Compound & Symmetry & System & Functional & Total magnetic moment per atom [μ_B/atom] \\
\hline
Ca2Ti2MnO8(110) surface & C2/m & t_film = 5.2 Å & optB88-vdW & 0.23 \\
matlockite-type SmOCl & - & - & DFT (PBEsol) & 1.67 \\